First-principles data

methyl-functionalized amorphous SiO$_{2}$ (model of SiOCH) with 2.8 Si-CH$_{3}$/nm² and 1.4 OH/nm², butylamine adsorbed, surface cell area 1.45 nm²
functional: transition-state theory on r2SCAN+rVV10
remark: not checked against measurements; one patch of a glass that a learned potential made; the slab may have a lower form
molecular desorption activation energy from the local Arrhenius slope at 250 °C: 0.95 eV
log₁₀ of the Arrhenius prefactor for desorption of the intact molecule, in s⁻¹, at 250 °C: 17.9
log10 of the first-order rate constant for molecular desorption in s⁻¹ at 150 °C: 6.6
log10 of the first-order rate constant for molecular desorption in s⁻¹ at 250 °C: 8.8
log10 of the first-order rate constant for molecular desorption in s⁻¹ at 350 °C: 10.3
log10 of the first-order rate constant for molecular desorption in s⁻¹ at 450 °C: 11.3

wurtzite AlN with Ca on 8.33% of the cation sites and Si on 8.33% of the cation sites, (0001) film at -1% biaxial strain, one quasi-random Al40Ca4Si4N48 cell, single domain
functional: DFT-PBEsol
remark: not checked against measurements
C11: 346 GPa
C12: 140 GPa
C13: 111 GPa
C33: 331 GPa
C44: 91 GPa

O vacancy in amorphous In–Ga–Zn–O with a cation ratio In:Ga:Zn of 1:3:6, mean over samples, Fermi level at the conduction band minimum, against ½O$_{2}$
functional: DFT-r2SCAN
remark: a learned potential made the glass; not checked against measurements
formation plus migration energy for long-range diffusion, from the lowest-energy site, charge state +2: 3.84 eV

the gas-phase reaction Si(CH3)3(OC(CH3)(CHC(CH3)(O))) → Si(CH3)3(OH) + CH3C(O)CHCCH2
functional: rev-vdW-DF2//PBE0-D3(BJ)
remark: the same calculation in ωB97M-V missed its lab check on main-group barriers
single-step activation enthalpy at 298 K: 277.4 kJ mol⁻¹